Relaxed structures from a DFT study of interstitial H near the interface of ZrO2/SiO2 on Si(001)

They can include metastable forms and reference structures, such as a clean host or a free molecule. Learned potentials proposed many of the starting structures, and made any amorphous part.

A periodic cell (H9O260Si244Zr66, charge -1), relaxed in HSE06:
579
Lattice="10.8885 10.8885 0 -10.8885 10.8885 0 1.0815 -0.3679 38.1182" pbc="T T T"
O -8.026 13.605 0.192
O 2.863 13.603 0.186
O -2.56 18.994 0.243
O -2.562 8.103 0.251
Si -1.429 9.265 0.294
Si -6.855 14.734 0.309
Si 4.044 14.722 0.303
Si -1.414 20.144 0.283
Si 1.6 1.719 0.437
Si 2.003 7.044 0.401
Si 1.604 12.602 0.431
Si 2.011 17.924 0.385
Si -3.681 6.961 0.521
Si -6.78 9.376 0.455
Si 4.11 9.377 0.459
Si -3.678 17.852 0.515
Si -1.705 3.563 0.64
Si -3.383 12.678 0.591
Si 7.515 12.668 0.577
Si -1.706 14.451 0.642
Si 0.244 8.143 1.574
Si -8.058 10.932 1.646
Si 2.832 10.932 1.65
Si 0.252 19.021 1.566
Si 3.025 5.451 1.743
Si -2.414 10.899 1.741
Si 8.486 10.894 1.731
Si -5.214 13.662 1.683
Si 5.682 13.65 1.676
Si 3.032 16.333 1.733
Si -2.576 5.372 1.827
Si -5.251 8.179 1.774
Si 5.641 8.179 1.773
Si -2.575 16.263 1.825
Si 0.105 2.749 1.878
Si 0.107 13.632 1.872
Si -1.1 6.784 3.021
Si -9.357 9.521 3.021
Si 1.529 9.525 3.026
Si -6.615 12.258 3.002
Si 4.278 12.256 3.002
Si -1.097 17.671 3.018
Si 1.561 4.147 3.093
Si -6.548 6.786 3.148
Si -3.856 9.561 3.074
Si 7.04 9.561 3.069
Si 1.564 15.032 3.085
Si -1.105 1.28 3.213
Si -3.962 4.091 3.179
Si 4.342 6.79 3.151
Si -1.105 12.171 3.214
Si -3.962 14.987 3.183
Si -7.975 8.178 4.409
Si -2.483 8.154 4.395
Si 2.913 8.18 4.411
Si -5.259 10.906 4.41
Si 5.634 10.904 4.408
Si -7.959 13.617 4.402
Si 2.932 13.617 4.4
Si -2.479 19.042 4.393
Si -2.537 2.696 4.461
Si 0.214 5.478 4.465
Si -10.632 10.823 4.516
Si 0.255 10.826 4.52
Si -2.538 13.587 4.461
Si 0.217 16.363 4.46
Si -5.245 5.453 4.557
Si -5.245 16.345 4.561
Si -1.156 4.081 5.797
Si 4.252 4.071 5.828
Si -3.832 6.823 5.826
Si 1.568 6.834 5.805
Si -6.603 9.532 5.785
Si -1.152 9.486 5.821
Si 4.288 9.534 5.785
Si -9.283 12.248 5.81
Si -3.906 12.242 5.805
Si 6.984 12.241 5.805
Si 1.607 12.25 5.81
Si -1.154 14.97 5.796
Si 4.253 14.959 5.828
Si -3.83 17.714 5.826
Si 1.569 17.721 5.803
Si -1.15 20.375 5.82
Si -2.526 10.875 7.14
Si 8.365 10.875 7.139
Si 0.214 2.717 7.156
Si -2.496 5.438 7.189
Si 2.909 5.461 7.162
Si 0.207 8.147 7.191
Si -5.227 8.18 7.162
Si 5.663 8.181 7.162
Si -7.938 10.896 7.185
Si 2.953 10.897 7.184
Si -5.251 13.607 7.166
Si 0.215 13.607 7.156
Si 5.639 13.607 7.166
Si -2.495 16.327 7.188
Si 2.911 16.35 7.161
Si 0.208 19.035 7.19
Si -1.172 1.352 8.501
Si -3.888 4.072 8.525
Si 1.56 4.104 8.517
Si -6.594 6.8 8.517
Si 4.295 6.8 8.515
Si -9.317 9.519 8.525
Si -3.863 9.536 8.529
Si 1.571 9.52 8.523
Si 7.028 9.537 8.528
Si -1.172 12.24 8.499
Si -3.889 14.961 8.523
Si 1.561 14.994 8.516
Si -1.146 6.796 8.564
Si -6.576 12.257 8.55
Si 4.313 12.258 8.551
Si -1.144 17.685 8.562
Si 2.951 2.774 9.867
Si -5.241 5.437 9.889
Si 0.208 5.43 9.915
Si 5.647 5.436 9.887
Si -7.936 8.172 9.886
Si -2.524 8.165 9.908
Si 2.952 8.171 9.885
Si 8.367 8.167 9.907
Si -5.196 10.902 9.898
Si 0.168 10.859 9.854
Si 5.695 10.903 9.897
Si 11.057 10.86 9.856
Si -2.54 13.586 9.881
Si 8.35 13.587 9.884
Si 2.952 13.664 9.866
Si 0.21 16.321 9.914
Si 1.56 1.369 11.106
Si 1.559 12.259 11.101
Si -1.202 4.074 11.231
Si 1.585 6.811 11.245
Si 6.986 6.805 11.247
Si -6.535 9.525 11.23
Si 4.355 9.525 11.225
Si -1.204 14.963 11.224
Si 1.586 17.7 11.246
Si 4.315 4.097 11.3
Si -3.902 6.804 11.252
Si -1.183 9.529 11.291
Si 9.706 9.53 11.293
Si -3.863 12.238 11.315
Si 7.027 12.239 11.317
Si 4.315 14.986 11.301
Si -7.924 10.963 12.436
Si 2.966 10.965 12.428
Si 0.175 2.644 12.472
Si 0.171 13.533 12.464
Si -2.554 5.45 12.611
Si 2.965 5.509 12.637
Si 0.219 8.163 12.605
Si -2.554 16.339 12.604
Si 2.965 16.399 12.638
Si 0.22 19.053 12.607
Si -5.207 8.171 12.665
Si 5.681 8.171 12.661
Si -2.558 10.841 12.726
Si 8.331 10.841 12.727
Si -5.212 13.611 12.689
Si 5.677 13.612 12.69
Si 1.535 4.036 13.745
Si 1.529 14.924 13.735
Si -9.223 9.594 13.78
Si 1.666 9.597 13.769
Si -1.158 6.807 13.96
Si -6.612 12.197 13.959
Si -1.108 12.204 13.959
Si 4.274 12.196 13.956
Si 9.783 12.199 13.964
Si -1.161 17.696 13.954
Si -6.638 6.918 14.085
Si 4.253 6.917 14.08
Si -3.879 15.003 14.062
Si 7.008 14.999 14.068
Si -3.881 9.469 14.181
Si 7.005 9.469 14.178
Si 2.625 2.513 15.111
Si 0.042 5.17 15.1
Si 2.619 13.403 15.1
Si 0.041 16.06 15.092
Si 0.56 0.174 15.201
Si -2.168 2.951 15.234
Si 3.277 8.774 15.246
Si 0.56 11.065 15.188
Si -2.169 13.845 15.23
Si -7.608 8.778 15.258
Si -5.786 10.398 15.257
Si 5.098 10.396 15.254
Si -5.039 5.763 15.356
Si 5.852 5.763 15.354
Si -2.641 7.837 15.504
Si 8.245 7.838 15.497
O 1.56 1.389 15.62
O 1.56 12.277 15.622
O -1.052 4.074 15.691
O -1.051 14.964 15.688
O -3.823 6.758 15.792
O 7.064 6.759 15.796
H 0.823 5.795 16.188
H 0.826 16.686 16.177
O 3.039 14.212 16.442
O 3.043 3.3 16.464
O 0.32 10.245 16.587
O -2.714 13.084 16.567
O 8.184 13.072 16.572
O 0.334 21.148 16.611
O 2.499 8.663 16.714
H -5.504 10.828 16.656
H 5.379 10.824 16.654
O 2.511 19.566 16.731
O 5.115 5.406 16.758
O 5.117 16.308 16.767
O -1.972 8.089 16.988
O -1.964 18.991 16.973
Si 1.294 9.371 17.568
Si 1.307 20.271 17.591
O -4.407 14.457 17.93
O 6.484 14.456 17.907
Si 2.583 3.378 18.016
O -0.838 5.93 18.04
Si 2.582 14.28 17.994
O -0.843 16.829 18.026
O 1.07 3.997 18.127
Si -3.025 13.626 18.064
Si 7.864 13.624 18.063
O 1.07 14.897 18.116
Si 5.314 4.658 18.172
Si -1.092 7.517 18.242
O 0.346 8.257 18.249
Si 5.319 15.543 18.169
Si -1.09 18.417 18.231
O 0.351 19.15 18.252
O -1.662 3.501 18.529
O -1.66 14.393 18.523
O 2.646 12.8 18.61
O 3.829 4.209 18.668
Si -0.382 4.513 18.701
O 1.97 10.276 18.72
O -8.241 12.799 18.657
O 3.831 15.094 18.66
Si -0.385 15.412 18.687
O -8.905 10.274 18.756
O -3.43 12.433 19.047
O 7.446 12.447 19.06
O -4.944 5.563 19.349
O 5.932 5.588 19.338
Si -8.821 11.65 19.623
Si 2.057 11.656 19.57
O -1.858 7.768 19.671
O -1.868 18.673 19.653
O 0.556 1.235 19.989
O -4.247 10.118 20.04
O 0.558 12.145 19.957
O 6.616 10.141 20.053
O -0.172 4.747 20.272
Si -3.364 11.466 20.332
Si 7.512 11.478 20.342
O -0.173 15.653 20.257
O -1.771 11.16 20.499
O 9.101 11.165 20.515
Si -4.51 5.213 20.875
O 2.939 11.486 20.906
Si -4.521 16.13 20.865
O -7.952 11.49 20.965
Si -0.512 11.931 21.126
O -3.076 15.473 21.126
Si -0.52 1.029 21.152
O -3.065 4.57 21.156
Si -1.689 8.011 21.275
Si -1.685 18.922 21.255
Zr -4.916 8.843 21.377
Zr 5.957 8.855 21.387
O 6.362 6.721 21.541
O -5.619 15.103 21.503
O 5.284 15.065 21.508
O -4.534 6.683 21.565
O -0.49 19.854 21.615
O 3.232 5.796 21.733
O -0.521 8.973 21.651
O -3.817 12.106 21.729
O 7.061 12.124 21.743
O 3.252 16.66 21.743
Zr -1.162 4.476 21.903
O 4.11 8.266 21.904
O -0.869 13.325 21.935
Zr -1.183 15.385 21.874
O -0.87 2.424 21.961
O -6.753 8.246 21.953
O -1.561 6.607 22.127
O -3.037 8.59 22.073
O 7.863 8.627 22.063
O -1.573 17.516 22.108
O 2.863 14.05 22.224
O 1.552 18.59 22.233
O 2.868 3.178 22.267
Si 3.884 4.416 22.277
O 1.528 7.708 22.251
Si 3.895 15.273 22.271
Si 3.005 7.221 22.449
O 0.128 11.188 22.417
O 10.985 11.168 22.448
Si 3.017 18.083 22.459
O -5.542 10.315 22.656
O 5.345 10.325 22.685
Zr 3.148 11.941 22.827
Zr -7.697 11.957 22.899
O 0.395 4.79 23.246
Zr 0.674 9.246 23.213
O 0.386 15.698 23.219
Zr 0.694 20.127 23.197
Zr -3.311 6.649 23.399
Zr 7.578 6.714 23.387
O -8.311 9.974 23.393
O 2.567 9.989 23.363
Zr -4.342 11.77 23.635
Zr 6.576 11.768 23.647
O 4.876 12.849 23.695
O -5.971 12.885 23.68
O 1.594 1.822 23.81
O 1.593 12.718 23.797
O 3.833 4.68 23.916
O -4.426 5.036 23.931
O 3.85 15.496 23.922
O -4.425 16.012 23.86
O -2.037 4.889 24.015
Zr -0.473 12.456 24.041
O -2.042 15.797 23.988
Zr -0.455 1.557 24.075
O 3.342 7.265 24.118
O -5.01 7.625 24.124
O 5.873 7.692 24.108
O -2.497 12.927 24.071
O 8.407 12.907 24.11
O 3.341 18.093 24.12
Zr -6.458 9.218 24.225
Zr 1.847 14.726 24.241
Zr 1.879 3.825 24.277
Zr 4.407 9.251 24.254
O 0.569 18.721 24.748
Zr -0.459 6.036 24.823
O 0.566 7.853 24.776
O -0.261 10.652 24.842
Zr -0.475 16.926 24.821
O -2.17 7.449 24.862
O 10.63 10.63 24.863
O -2.167 18.356 24.88
O -4.653 10.144 24.967
O 6.219 10.184 25.016
Zr -3.396 14.556 25.049
Zr 5.01 5.995 25.072
Zr 7.502 14.53 25.138
Zr 5.026 16.836 25.089
O -7.147 11.238 25.194
O 3.698 11.216 25.2
O 0.106 13.974 25.342
O 0.128 3.076 25.379
O 1.388 5.503 25.549
O 1.368 16.369 25.543
O 6.57 12.594 25.645
O -4.303 12.564 25.664
Zr 4.53 13.1 25.842
O -5.279 14.986 25.879
O 2.738 3.004 25.99
O 2.704 13.922 25.984
O 5.581 14.92 26.047
O -7.193 8.734 26.107
Zr -6.271 13.129 26.074
Zr 2.125 18.191 26.119
Zr 2.128 7.323 26.151
O 3.697 8.78 26.153
O -4.192 6.279 26.442
O 6.69 6.278 26.428
O -2.286 9.75 26.603
O 3.745 16.915 26.627
O -1.093 6.019 26.701
O 3.757 6.06 26.668
O 8.584 9.772 26.66
O -1.097 16.898 26.699
Zr -2.587 7.602 26.878
Zr 8.293 7.574 26.893
Zr -0.396 10.433 26.905
Zr 10.512 10.425 26.918
Zr -4.115 10.632 26.865
Zr 6.784 10.639 26.907
O 1.475 0.768 26.997
O -2.901 3.767 27.035
O 1.265 9.159 27.002
Zr -7.862 10.431 26.993
Zr 3.004 10.482 27.046
O 1.463 11.698 27.006
O -2.908 14.631 26.967
O 1.254 19.989 26.992
O -0.955 1.463 27.174
O -0.96 12.368 27.155
Zr 0.966 2.716 27.279
Zr 0.917 13.633 27.258
O -6.099 11.483 27.49
O 4.706 11.784 27.476
O -4.369 8.8 27.718
O 6.485 8.794 27.712
Zr -4.423 15.714 27.902
Zr -4.386 4.936 28.012
O -5.726 13.97 27.96
O -0.927 7.973 28.121
O 1.816 6.906 28.189
O 1.872 17.734 28.173
O -0.94 18.821 28.16
O -0.491 3.936 28.325
O 7.262 12.034 28.316
O -0.524 14.813 28.329
O 2.264 3.832 28.4
O -3.571 11.925 28.353
Zr -2.052 13.368 28.511
Zr 8.897 13.403 28.523
O 2.253 14.646 28.452
O 4.921 14.548 28.581
Zr 3.35 16.359 28.626
O -2.883 17.011 28.625
Zr 3.282 5.527 28.739
O -2.845 6.175 28.669
Zr -0.91 5.894 28.863
Zr -0.952 16.759 28.884
O 5.212 6.266 29
O -5.687 6.387 28.979
O -8.069 9.606 28.972
O 2.767 9.694 29.022
O 10.648 10.335 29.024
O -0.289 10.369 29.017
Zr 0.795 8.558 29.134
Zr 0.844 19.397 29.112
Zr 5.613 12.791 29.347
Zr -5.286 12.616 29.385
O 0.962 1.899 29.487
Zr 5.787 8.244 29.547
O 0.899 12.777 29.537
O -3.655 14.343 29.529
Zr -5.12 8.33 29.558
O 7.304 14.358 29.56
H 4.144 3.909 29.805
O 5.414 10.427 29.783
O -5.492 10.451 29.893
O -7.195 12.319 30.002
O 3.754 12.39 30.053
Zr 2.435 3.054 30.334
O 0.082 7.027 30.276
O 0.158 17.86 30.267
O -1.657 12.784 30.415
O 9.279 12.766 30.41
Zr 2.354 13.847 30.363
O 2.885 15.995 30.517
O 2.516 5.334 30.555
O -3.522 8.209 30.579
O 7.394 8.188 30.55
Zr 0.04 0.543 30.713
Zr -7.366 10.315 30.668
Zr 3.64 10.336 30.659
Zr -0.008 11.397 30.749
O -1.308 4.619 30.931
O -1.347 15.543 30.944
O 1.034 20.26 31.019
O -6.488 8.447 31.076
O 4.426 8.431 31.052
O 0.903 9.396 31.056
O -5.028 13.349 31.44
O 5.861 13.406 31.421
Zr -2.989 14.149 31.534
Zr 7.94 14.16 31.556
O 1.961 0.854 31.792
O 1.956 11.784 31.777
O 1.069 14.597 31.836
O 1.094 3.645 31.895
Si -0.269 4.477 32.148
Si -3.19 8.443 32.139
Si 7.74 8.429 32.111
O 3.585 3.513 32.176
O 3.529 14.299 32.233
Si -0.299 15.405 32.154
O -3.789 4.96 32.271
Zr 0.255 7.905 32.323
O -3.819 15.834 32.267
Zr 0.311 18.801 32.303
O -1.732 7.896 32.424
O 9.915 10.986 32.42
O -1.677 18.789 32.365
O 2.396 7.276 32.52
O -3.438 9.994 32.5
O 7.49 9.98 32.468
O -1.015 11.002 32.452
O 2.431 18.118 32.458
Zr 2.497 5.225 32.641
Zr 2.527 16.091 32.63
Si -6.048 13.544 32.689
Si 4.846 13.512 32.69
O 0.343 5.832 32.765
O -3.036 12.646 32.819
O 7.861 12.617 32.783
O 0.358 16.737 32.774
O -7.629 9.877 32.905
O 3.243 9.878 32.854
O -4.373 7.619 32.978
O 6.567 7.614 32.959
Si -2.48 11.17 33.105
Si 8.45 11.153 33.074
Si 2.764 11.398 33.147
O 4.27 12.044 33.082
O -6.671 12.109 33.12
O 4.764 6.001 33.174
Zr -6.791 7.98 33.157
Zr 4.065 7.988 33.188
Si -8.135 11.394 33.178
O 4.762 16.848 33.159
O -1.082 3.612 33.292
Si -4.486 5.96 33.295
Si 6.408 5.97 33.291
O -1.061 14.509 33.301
O -5.462 14.244 34.047
O 5.448 14.21 34.039
O 0.283 8.735 34.14
O 0.317 19.609 34.126
O 1.925 0.792 34.505
O 1.948 11.681 34.483
O 2.409 5.258 34.617
O 2.438 16.111 34.596
O -3.677 5.847 34.709
O -2.627 10.985 34.729
O 8.298 10.979 34.702
O -3.663 16.731 34.7
Si -0.878 3.451 34.937
Si -0.865 14.338 34.943
O 3.437 18.513 35.016
O 3.432 7.65 35.051
O 0.637 2.89 35.312
O 0.651 13.77 35.31
O -1.608 18.352 35.45
O -1.238 4.915 35.514
O -1.625 7.468 35.47
O -2.057 13.403 35.47
O 3.511 13.413 35.541
O 8.817 13.405 35.459
O -1.227 15.8 35.523
Si 1.968 1.949 35.644
O 3.491 2.546 35.552
Si 2.44 6.49 35.65
Si -0.14 8.16 35.573
Si 1.982 12.827 35.635
Si -5.774 13.701 35.563
Si 5.134 13.673 35.558
Si 2.459 17.354 35.625
Si -0.116 19.028 35.556
Si -2.39 6.06 35.683
Si 7.843 12.135 35.732
Si -3.061 12.157 35.749
O -4.669 12.493 35.703
O 6.23 12.457 35.694
Si -2.38 16.947 35.676
O 0.958 17.885 35.931
O 0.947 7.034 35.963
O -0.107 9.237 36.824
O -5.455 14.684 36.831
O 5.454 14.658 36.824
O -0.075 20.099 36.811
O 1.887 1.244 37.106
O 2.863 5.903 37.11
O 1.9 12.118 37.094
O 2.881 16.781 37.092
O -3.021 5.995 37.181
O 8.171 11.672 37.239
O -3.016 16.892 37.172
O -2.741 11.689 37.256
H -0.137 3.629 37.435
H -5.048 9.583 37.366
H 5.836 9.583 37.367
H -0.14 14.511 37.435
O -6.781 7.879 38.1
O 4.105 7.88 38.112
